r2SCAN run on pyrite-type PbO2, (001)-plane biaxial strain: -0.5% finished: computed bandgap energy = 0.0 eV [experimental value: unstrained PbO2 (β, P42/mnm): optical gap = 1.7 eV]
GW (G0W0@r2SCAN) run on CdGa2S2Se2 (P1) finished: computed bandgap energy = 3.1 eV [experimental value: CdGa2S2Se2 (phase not stated): band gap = 2.67 eV (300 K, direct, absorption)]
PBE0 run on In3Al2P4As (R3m) finished: computed bandgap energy = 2.3 eV
LDA run on MgSn5Te6 (C2/m) finished: computed bandgap energy = 0.2 eV
AM05 run on Zr2TiZn3 (P4/mmm) finished: computed bandgap energy = 0.0 eV
HSE06 run on La2YScO6 (P-6m2), uniaxially strained by -2% along [0001] finished: computed bandgap energy = 3.0 eV
r2SCAN run on Nb5Mn4Cu (P4/mmm) finished: computed bandgap energy = 0.0 eV
PBE0 run on MgZn2Hg2Te5 (Cm) finished: computed bandgap energy = 1.9 eV
HSE06 run on Mo2IrO6 (P-3m1), under 10 GPa pressure (remark: not the ground state) finished: computed bandgap energy = 0.0 eV
SCAN run on In3GaSb4 (I-42m) finished: computed bandgap energy = 0.0 eV
r2SCAN run on SrTiO3 (R-3c) finished: computed bandgap energy = 2.3 eV [experimental value: SrTiO3 (perovskite): band gap = 3.2 eV (indirect, approximate)]
MN12-SX run on InAlTe2 (I4/mcm) finished: computed bandgap energy = 1.2 eV
rSCAN run on Ag (Im-3m), under 5 GPa pressure finished: computed bandgap energy = 0.0 eV [experimental value: Ag (phase not stated) at ambient pressure: band gap = 0 eV (a metal, no gap)]
r2SCAN+rVV10 run on C6H9BrN2Se2 (C2/c) finished: computed bandgap energy = 2.5 eV
r2SCAN run on chalcopyrite CuInS2, under 3 GPa pressure finished: computed bandgap energy = 0.5 eV [experimental value: CuInS2 (tetragonal, I-42d) at ambient pressure: band gap = 1.5 eV (direct)]
r2SCAN+rVV10 run on Mo3S5Se (R3), same cell size and shape as Sn3S5Se finished: computed bandgap energy = 0.5 eV
WC run on FeCoIn (I4mm) finished: computed bandgap energy = 0.0 eV
HSE12s run on Ti2RuNiP2 (I-42d) finished: computed bandgap energy = 0.8 eV
HSE06 run on RhAg3Cu4 (P2/m), +2.4% biaxial (001) strain at constant perpendicular cell length finished: computed bandgap energy = 0.0 eV
revTPSS run on Ba2CoPtN (P4/mmm) (remark: not the ground state; doubtful) finished: computed bandgap energy = 0.0 eV
r2SCAN run on B3 MgSe, (001)-plane biaxial strain: +1.5% finished: computed bandgap energy = 3.2 eV [experimental value: unstrained MgSe (zinc blende, F-43m): band gap = 4.05 eV (300 K)]
PBEsol run on In3AlP2As2 (Cm) finished: computed bandgap energy = 0.5 eV
AM05 run on Pt5ZnAl2 (Cmmm) finished: computed bandgap energy = 0.0 eV
HSE06 run on Nb2BiO6 (C2/m) finished: computed bandgap energy = 0.0 eV
r2SCAN run on HfPd2CoSi4 (Pm) finished: computed bandgap energy = 0.0 eV
HSE06 run on Nb2Mo3 (R-3m) finished: computed bandgap energy = 0.0 eV
HSE06 run on MoAu5 (P2/m) finished: computed bandgap energy = 0.0 eV
HSE06 run on PtZnC4N4 (P42/mcm), under 3 GPa pressure finished: computed bandgap energy = 5.1 eV
HSE06 run on CaNbO2 (R-3m) finished: computed bandgap energy = 0.0 eV
HSE06 run on Al2B6N5P3 (P3m1), uniaxially strained by -2% along [1-100] finished: computed bandgap energy = 0.6 eV
HSE06 run on Cu2ZnSnS4 (Pmc21) finished: computed bandgap energy = 0.8 eV
r2SCAN run on Ca4ZnSe5 (R-3m) finished: computed bandgap energy = 2.4 eV